{"compound": "Mg4ZnS4Te", "space_group": "Imm2", "method": "DFT (PBEsol)", "static dielectric constant": 8}